According to LAK on r2SCAN geometries, a Ga atom (bonded to 4 O at 1.83 to 1.88 Å) in low-density amorphous structure of InGaZnO$_4$ at 4.75 grams per cubic centimetre (defect-free, melt-quenched sample 4) (remark: such values missed their lab check; a learned potential made the glass) has a ⁷¹Ga C_Q of 15.5 MHz. At the RPBE//r2SCAN+rVV10 level, the etch step *ReBr2 + *Br → ReBr3(g) (the Re is an adatom, and takes Br from the terrace) on Re(0001) with 3.8 Br per nm² on its terrace (1.05 nm² cell) (remark: not checked against measurements; other bonds change too; the open-shell product is less sure) shows an overall reaction energy to the desorbed products of 4.26 eV, an E$_{des}$ of the gaseous product of 3.36 eV and an E$_{des}$ of the product from its lowest-energy adsorbed state found of 3.84 eV.